compound	symmetry	method	result
AmSi2	I41/amd	r2SCAN meta-GGA	resistivity times mean free path along worst axis 52.4 ×10⁻¹⁶ Ω m²
PtMn3	I4/mmm	r2SCAN meta-GGA	unscreened plasma energy of free electrons 3.41 eV; lowest plasmon 10.91 eV; sunlight absorbed by an opaque piece 48 %; daylight through a 10 nm film 24 %; mean interband ε2 from 800 to 2500 nm 29
C4H4B2N20	P-1	r²SCAN+rVV10	calculated band gap 2.0 eV
SnAg2La8	C2/m	r2SCAN meta-GGA	states at Fermi level with spin-orbit coupling 1.02 per eV per atom
PuInCdCl6	P-31c	HSE06 hybrid DFT	calculated least direct gap 3.10 eV
V2NbO7	Pa-3	HSE06 hybrid DFT	calculated least direct gap 0.38 eV
RuMn3Ta4	Pmmm	r2SCAN meta-GGA	interband ε2 (3 eV) 28; interband ε2 (5 eV) 16
Ru3VNb2	Pmma	r2SCAN meta-GGA	states at the Fermi level 0.68 per eV per atom